First-principles data

Calculations on delafossite CuO₂Y in #166 (+2% uniaxial strain along [11-20]) with HISS yield a theoretical bandgap of 4.4 eV. Measurements on unstrained CuO2Y (phase not stated) find an optical gap of 3.5 eV.
With DFT (PBEsol), we obtain for AsCuS in #31 a polycrystalline longitudinal sound velocity of 4.820 km/s, a polycrystalline transverse sound velocity of 2.180 km/s and an elastic-constant Debye temperature T_D of 286.3 K.
With DFT (PBEsol), we obtain for hexagonal-diamond Ge (-1% uniaxial strain along [1-100]) a min. optical phonon freq. at Γ (imag. as negative) of 49.88 1/cm.
With rev-vdW-DF2, we obtain for Hg₂Mg₂Se₃Te in #160 (+2% biaxial strain in the (11-20) plane) a theoretical bandgap of 0.0 eV.
With HSE06 hybrid DFT, we obtain for GaN₄Ti₃ in #221 a theoretical bandgap of 0.0 eV.
Calculations on SSeTlY in #187 with DFT (PBEsol) yield an enthalpy of formation of -1.4 eV atom⁻¹.
Calculations on In₂N₇Sc₃Y₂ in #160 with DFT (PBEsol) yield a bulk modulus B of 189 GPa.
Calculations on TaV2N3 in P4/mmm with DFT (PBEsol) yield an electronic density of states near the Fermi level (within about 0.2 eV) of 0.782 states/eV per atom, a Hill shear modulus of 101.3 GPa, a Hill-averaged Young's modulus of 271.9 GPa, a C11 of 540.6 GPa, a C12 of 141.6 GPa and a C13 of 182.1 GPa.
Calculations on NaRb2TlF6 in R-3 (-2.25% biaxial strain in the (0001) plane, other dimensions held) with DFT (PBEsol) yield a static ε_r of 9.
Calculations on Al₅As₂InN₄ in #146 with DFT-LDA (remark: doubtful: it includes the strain energy of another functional's geometry) yield an enthalpy of formation of -0.8 eV atom⁻¹.
With r²SCAN-L, we obtain for Hf₂IrPd in #225 an electronic density of states near the Fermi level (within about 0.2 eV) of 0.795 states/eV per atom.
Calculations on AlGaSe₃SrTe in #39 (on the lattice of SrInAlTeSe3) with r2SCAN meta-GGA yield a min. optical phonon freq. at Γ (imag. as negative) of 42.71 1/cm, a direction-averaged optical dielectric constant of 5.644 and a long-wavelength index of refraction (isotropic average) of 2.376.